Calculated properties

Within PBEsol on HSE06 geometries, Y on La's site next to a vacancy of O in hexagonal La2O3 (space group P-3m1) (charge -1, spin 1/2, on the O site with 6 La at a mean 2.73 Å, about C1 symmetry, nucleus: La with 7 O at 2.36 to 2.84 Å, with the most spin) (remark: this charge is never the stable one; the defect's images may have set the spin's place; the isotropic part lacks core polarization) is found to have a ¹³⁹La isotropic hyperfine coupling constant of 0.17 MHz and an anisotropic HF constant b of ¹³⁹La (defined by A∥ = a + 2b) of 4.82 MHz.
Within rev-vdW-DF2, the band of the Hf-O stretch of OH bonded to Hf (one mode per cell) at the reacting site after the step Hf-O-H* + ZnEt2 → Hf-O-ZnEt* + C2H6 (earlier: HfCl4 binds at O-H and loses Cl as HCl, then H2O replaces the grafted group's Cl with OH, releasing HCl (three times)) on α-cristobalite SiO2(101) with a single-silanol density of 4.9 nm⁻² (1.6 nm² surface cell) (remark: the product may have lower forms) is found to have a ⟨d⟩ of the stretching bonds of 2.002 Å.
The Ga primary knock-on atom (PKA) in gallium(III) nitride (space group P63mc) (one trajectory in a 192-atom wurtzite supercell at 0 K, primary knock-on atom bound to 4 N and given 51.4 eV of kinetic energy, impulse approx. 3° from [10-10] and 59° from aiming at a bonded neighbour, launch line offset 0.6 Å from the N atom 3.7 Å ahead) was studied in r²SCAN molecular dynamics, where its distance between the recoiling atom and its original site 57.77 fs into the recoil equals 4.18 Å, its distance between the recoiling atom and its original site 87.71 fs into the recoil equals 4.63 Å, its distance between the recoiling atom and its original site 129.51 fs into the recoil equals 4.73 Å, its distance between the recoiling atom and its original site 195.94 fs into the recoil equals 4.73 Å, its distance between the recoiling atom and its original site 291.35 fs into the recoil equals 4.77 Å and its distance between the recoiling atom and its original site 434.03 fs into the recoil equals 4.57 Å.
Within binary-encounter-Bethe (BEB) theory on G0W0 levels//ωB97X-D3(BJ), gaseous Ir(OMe)2 (name: dimethoxoiridium) (remark: not checked against measurements; a ground state's spin is unsure) is found to have a Maxwellian-averaged ionization rate coefficient at an electron temperature of 2 eV of 9.5e-16 m³/s, a Maxwellian-averaged ionization rate coefficient at an electron temperature of 3 eV of 5.7e-15 m³/s, a Maxwellian-averaged ionization rate coefficient at an electron temperature of 5 eV of 3e-14 m³/s and a Maxwellian-averaged ionization rate coefficient at an electron temperature of 10 eV of 1.3e-13 m³/s.
A C atom (in C10H9Co2O4; bonded to O and Co; one of 2 alike) of reacted dicobalt hexacarbonyl tert-butylacetylene (split into C10H9Co2O4 (on Ir), 2 × CO (on Ir) and H (on Ir)) on bare Ir(111) slab (surface concentration Γ = 0.63 nm⁻²) was studied in r²SCAN on r²SCAN+rVV10 geometries (remark: other products may be lower), where its ground-state QTAIM charge of C equals 1.01 e, its net Bader charge of the core-ionized carbon atom, core-hole charge included equals 0.38 e and its core-hole-induced increase in the adsorbate's Bader electron count (overestimates CT) equals 0.95.
Within harmonic transition-state theory on r²SCAN+rVV10//rev-vdW-DF2, MoO2Cl2(ads) → MoOCl2(ads) + O(ads) on MoSi2(112) (tetragonal, Si termination, Cl precoverage 4.8 nm⁻²) (supercell area of 1.24 nm²) (remark: the same calculation in rev-vdW-DF2 missed its lab check on clean surfaces' barriers; the surface itself rearranges; the layer rearranges into a higher form than its reference, and a lower one may exist; the saddle has no imaginary mode on a rigid slab; may be too fast, as any rise to the separated fragments isn't counted) is found to have a base-10 logarithm of the forward reaction rate constant in s⁻¹ at 200 °C of 9.6, a base-10 logarithm of the forward reaction rate constant in s⁻¹ at 300 °C of 10.1 and a base-10 logarithm of the forward reaction rate constant in s⁻¹ at 400 °C of 10.5.
the gas-phase dissociative electron attachment e⁻ + ZnMe2(NCMe) → ZnMe(NCMe)⁻ (as loosely held pieces) + CH3 (NCMe: acetonitrile) was studied in CCSD(T)//ωB97X-D3(BJ) (remark: not checked against measurements), where its thermochemical threshold at 0 K equals 2.13 eV.
Within TASK on r²SCAN geometries, β-Ga2O3 (C2/m) containing P_Ga defects at 6.3×10²⁰ cm⁻³ (1.67% of all Ga sites) (charge-neutral periodic doping, site bonded to 4 oxygen atoms, cell fixed to the undoped r2SCAN lattice, dopant site symmetry m, no spin-orbit interaction) (remark: not checked against measurements) is found to have a root-mean-square matrix element for electron scattering by dopants, multiplied by the cell volume, at wavevector transfer 0.56 Å⁻¹ and 0.92 eV from the band edge of 8 eV Å³.
Within r2SCAN, the C_O–Sr_Hf complex in polar orthorhombic hafnia (space group Pca21) (charge +1, at a 3-fold site of O, C1 symmetry, atom: the defect's C, with 2 O, 2 Hf and 1 Sr as neighbours) is found to have a single-atom spring constant k_max along the stiffest direction with all other atoms clamped of 35.7 eV/Å², an on-site IFC (intermediate axis, other atoms fixed) of 29.9 eV/Å² and a lowest eigenvalue of the single-atom Hessian (all other atoms frozen) of 9.47 eV/Å².
Within HSE06, Zn_Ti in tetragonal STO (space group I4/mcm) (charge -1, spin 1/2, about C1 symmetry, nucleus: O with 2 Ti at 1.98 to 2.10 Å and 3 Sr at 2.70 to 2.80 Å, 2.34 Å from the atom with the most spin) (remark: this charge is never the stable one; some of the distortion may be the host's own) is found to have an oxygen-17 hyperfine interaction tensor eigenvalue closest to zero of 16.5 MHz, a ¹⁷O HFC principal value A_ii (second largest in magnitude) of 17.4 MHz, a principal component of A(¹⁷O) with the largest absolute value of -180 MHz and a core-polarisation term of the isotropic ¹⁷O HFCC of 57.3 MHz.
The N_O–Zn_Ga complex in beta-gallium(III) oxide (charge +3, spin 1/2, on the Ga site with 4 O at a mean 1.84 Å and the O site with 3 Ga at a mean 1.91 Å, about Cs symmetry, nucleus: N with 2 O at 1.36 Å, part of the defect and with the most spin) was studied in HSE06, where its principal component of A(¹⁴N) with the smallest absolute value equals -0.37 MHz, its nitrogen-14 hyperfine interaction tensor eigenvalue with the middle absolute value equals -2.07 MHz, its largest-magnitude principal value of the ¹⁴N hyperfine tensor equals 120 MHz and its core-polarization contribution to the ¹⁴N isotropic hyperfine coupling constant equals -40.0 MHz.
Within r2SCAN, an O atom (bonded to 2 In and 1 Ga; 3.20 Å from the defect) at interstitial H (charge +1; as a hydroxyl; nearest metals In at 2.6 Å, In at 2.6 Å, In at 3.0 Å, In at 3.4 Å and In at 3.4 Å) in a-InGaO (In:Ga = 1:1) (remark: not checked against measurements; a learned potential made the glass; without the cell's charged background, about 0.2 eV higher per unit of positive charge; with the core hole its sign may differ) is found to have an O 1s binding energy shift without final-state effects, relative to the O average in the defect-free film of -0.05 eV and an O 1s binding energy shift without final-state effects, relative to the same atom in the absence of the defect of 0.12 eV.
the gas-phase TiH2Br2···BH3 adduct formed prior to ligand exchange to TiH3Br and BH2Br (multiplicity: singlet) was studied in PBE0-D3(BJ)//ωB97X-D3(BJ) (remark: not checked against measurements), where its enthalpy change from the free reactants at 298 K equals -243.7 kJ/mol.
The band of the rock of CH3 bonded to Si (the 3rd highest in wavenumber of 3 such; one mode per cell) at the reacting site after the step O-H* + SiMe3(NMe2) → O-SiMe3* + HNMe2 on amorphous InGaZnO4 with 6.9 OH per nm² (1.2 nm² cell) was studied in PBEsol (remark: such values missed their lab check in r2SCAN+rVV10; one small patch, and a learned potential made the glass; the product may have lower forms), where its harmonic vibrational wavenumber ν̃ equals 632 1/cm.
An O atom (bonded to 4 In at 2.14 to 2.39 Å) in a-InZnO (In:Zn = 5:1) (defect-free, melt-quenched sample 5) was studied in HSE06 on r²SCAN geometries (remark: such values missed their lab check; a learned potential made the glass), where its ¹⁷O quadrupolar coupling constant C_Q equals 1.30 MHz.
Within r²SCAN+rVV10, the etch step CHF3(g) → CHF2 (on 3 W) + F (on 3 W) (CHF3 breaking its C-F bond) on bare W-terminated WC(0001) (0.88 nm² supercell) (remark: not checked against measurements) is found to have an adsorption energy of the unreacted molecule (negative = exothermic) of -0.27 eV and a reaction energy relative to the separated reactants of -2.03 eV.
Within HSE06 on r²SCAN geometries, molybdenum replacing silicon at the Frank partial dislocation bordering an inserted extra plane in silicon (space group Fd-3m) (Burgers vector 1/3⟨111⟩, line along ⟨110⟩, fault plane (111), core structure: 5/7 ring, with every atom fourfold, one defect per 15.4 Å of line) (remark: not checked against measurements) is found to have a most stable charge state at the dislocation core with the Fermi level at mid-gap of 0.00 e, a most stable charge state in the bulk with the Fermi level at mid-gap of 0.00 e, a charge transition level ε(+1/0) at the dislocation core, relative to the bulk VBM of 0.34 eV and a 0/-1 charge-state transition energy in the bulk crystal, away from the dislocation, referenced to the bulk valence band edge of 1.12 eV.
A Si atom (bonded to 1 H at 1.70 Å and 4 Si at 2.35 to 2.54 Å; bonded to the added H; 0.9 Å into the Si from the interface) at interstitial H (charge -1; 1.9 Å into the Si from the interface) in a stack of Si0.75Ge0.25(001) with a pseudomorphic Si overlayer was studied in r²SCAN ΔSCF on HSE06 geometries (remark: atoms' shifts narrowly missed their lab check; one small model of the interface; the frozen core made Si's shifts 12% too large in test molecules; includes this model's interface dipole), where its Si 2p CLS vs. the mean BE in the defect-free Si0.75Ge0.25 interior equals -0.42 eV.
H3O⁺-mediated Si–O bond hydrolysis in SiF3–OSiH3 (SiO2 cluster model) in aqueous solution (2 added explicit waters, c(etchant) = 1 mol/L, along the associative path) was studied in ωB97M-V/C-PCM//B3LYP-D4 (remark: this method missed its lab check; the change with temperature is unreliable; probably too high, as the hydronium must stay beside the bond), where its log₁₀(k_TST/s⁻¹) per bond (80 °C, [etchant] = 1 M) equals -2.0 and its log₁₀(k_TST/s⁻¹) per bond (160 °C, [etchant] = 1 M) equals -0.9.
polar orthorhombic Hf0.5Zr0.5O2 (space group 29) with cation-site Ba at 3.12% and compensating O vacancies on 1.56% of the O sublattice (-1% biaxial strain relative to the polar phase's (001) plane, lowest-energy orientation for this phase, one Zr16Hf15BaO63 SQS cell) was studied in HSE06 on r²SCAN+rVV10 geometries (remark: not checked against measurements), where its film energy relative to the polar orthorhombic phase (Pca2_1) film equals 0.0 meV per formula unit.
polar orthorhombic ZrO2 (space group 29) with cation-site Ga at 6.25% and compensating O vacancies on 1.56% of the O sublattice (+2% biaxial strain relative to the polar phase's (111) plane, lowest-energy orientation for this phase, one Zr30Ga2O63 SQS cell) was studied in LDA (remark: not checked against measurements), where its theoretical bandgap (counting any defect levels) equals 3.53 eV.
Within PBEsol on r²SCAN geometries, Ru diffusing by the vacancy mechanism in trimolybdenum silicide (space group Pm-3n) (substitutional on the Mo site, paired with V_Mo) (remark: not checked against measurements) is found to have an E_b(solute–vacancy), with E_b > 0 for attraction of 0.44 eV.
Within PBEsol (partly with r²SCAN force constants) + T-matrix and Boltzmann transport, Na on Al's site in AlSb (space group F-43m) (charge -2, no free-carrier scattering, 1e20 defects/cm³) (remark: the same calculation in r2SCAN missed its lab check on dopants that give free carriers; the defect's scattering is probably a little low; rough, as an atom is too loosely held to be harmonic) is found to have a lattice thermal conductivity (LTC) at T = 200 K of 15.8 W/m-K, a lattice thermal conductivity (LTC) at T = 400 K of 10.2 W/m-K and a lattice thermal conductivity (LTC) at T = 600 K of 7.66 W/m-K.
The ligand transfer F* + SiCl3(CH3) → Cl* + SiFCl2(CH3), which hands Cl to a top Ga atom (originally bonded to 5 F) on GaF3(01-12) at its fivefold site (2.01 nm² cell) was studied in RPBE//r²SCAN+rVV10 (remark: not checked against measurements; the ligand ends on another atom), where its reaction energy from the deepest bound state found to the separated products equals -0.29 eV.
Within rev-vdW-DF2, the reaction Cu(vtms)* → Cu* + vtms* on Cu(111) (vtms: vinyltrimethylsilane, SiC5H12) (remark: DFT didn't follow the whole path) is found to have a r(Cu···C) of the scissile bond in the transition structure of 3.09 Å, a magnitude of the imaginary frequency at the transition state in the rigid-slab approximation of 42 1/cm, a Q_ads^TS (Bader, net) of 0.14 e and a zero-point energy contribution to the forward activation barrier of -0.04 eV.
the short-circuited Pt/o-Hf0.5Zr0.5O2/Pt heterostructure (polar Pca2_1 phase, all layers (111)-oriented) (6 cation planes thick, ordered alloy, fcc Pt strained to fit the film, abrupt single-domain model, polarization counted from cubic fluorite, with 1/2 O added for each outermost cation at its top interface, polarized toward the top interface, at the interface that the polarization points toward) was studied in r²SCAN+rVV10 (remark: not checked against measurements; an electrode reconstructed; the film became distorted at an interface; the film reconstructed here), where its areal density of contacts between oxygen in the film and platinum in the electrode equals 8.8 per nm², its shortest distance from a film oxygen atom to an electrode platinum atom equals 1.96 Å, its average O(film)–Pt(electrode) bond length equals 2.04 Å, its areal density of contacts between hafnium in the film and platinum in the electrode equals 13.3 per nm², its shortest distance from a film hafnium atom to an electrode platinum atom equals 3.14 Å and its average Hf(film)–Pt(electrode) bond length equals 3.51 Å.
Within rev-vdW-DF2, Rh(Me-amd)(CO)2 adsorbed on Rh(111) precovered with 10.2 Si per nm² (1.57 nm² cell, Me-amd: N,N'-dimethylacetamidinate) (remark: the surface itself rearranges) is found to have a length of the C–O bond in the adsorbed state of 1.15 Å.
Within HSE06 ΔSCF on r²SCAN+rVV10 geometries, a C atom (bonded to 2 H, C and Zn, and to Al of the surface; C-C 1.55 Å, C-Zn 1.98 Å, C-surface Al 2.27 Å) of intact adsorbed ZnEt2 on AlN(0001) with 75% F coverage relative to the top-layer Al sites (surface concentration Γ = 1.00 nm⁻²) (remark: not checked against measurements; the slab has an unscreened polarization field; at best metastable, as a reacted form is lower; a bond of the surface opens) is found to have a C 1s CLS relative to C bonded to 2 H, C and Zn in gas-phase DEZ of 1.59 eV.
The reaction BH3(g) + H* → BH2* + H2(g) (exchange with a surface group; the two bonds swap partners) at a surface Si atom on H-covered Si0.5Ge0.5(001) 2×1 surface, epitaxially strained by −2.0% to match Si (2.36 nm² supercell) was studied in RPBE//r²SCAN+rVV10 (remark: not checked against measurements; one random arrangement of the alloy; other bonds change too), where its activation energy (largest minimum-to-saddle rise) equals 0.62 eV.
Within RPBE on r²SCAN geometries, Ir_Al in Ni2Al3 intermetallic (space group P-3m1) (most stable of the symmetry-inequivalent sites, chemical-potential limits from the pure elements or the onset of spontaneous vacancies, other compounds neglected) (remark: not checked against measurements) is found to have a solution energy of Ir under Ni-rich conditions, relative to bulk Ir of 0.19 eV and a solution energy of Ir under Al-rich conditions, relative to bulk Ir of 1.18 eV.
the reaction Ni(CH3C(O)CHC(CH2)O)(acac)* → Ni(acac)* + CH3C(O)CHC(CH2)O* on Ni/Si-terminated NiSi(010) (axes b < a < c) (acac: acetylacetonate) was studied in harmonic transition-state theory on rev-vdW-DF2 (remark: this method missed its lab check on barriers; the surface itself rearranges; a lower path, on which other bonds change too, may exist), where its base-10 logarithm of the forward reaction rate constant in s⁻¹ at 200 °C equals 8.9, its base-10 logarithm of the forward reaction rate constant in s⁻¹ at 300 °C equals 9.5, its base-10 logarithm of the forward reaction rate constant in s⁻¹ at 400 °C equals 10.0 and its log10 of the reverse reaction rate per site in s⁻¹ at unit coverages and 300 °C equals 5.3.
The La_Zr–H_i complex in ordered Hf0.5Zr0.5O2 (space group Pc) (polar orthorhombic phase, Hf and Zr in alternate (001) planes, charge -1, spin 1/2, about C1 symmetry, nucleus: Zr with 7 O at 2.08 to 2.21 Å, 3.29 Å from the atom with the most spin) was studied in HSE06 (remark: hardly checked against measurements for such a metal; this charge is never the stable one; much of the isotropic part may be the PAW potential's error; the isotropic part is numerically unsure by about 3 MHz; the orbital term is left out, and may be large; the isotropic part lacks core polarization), where its isotropic ⁹¹Zr HFCC equals 21.7 MHz.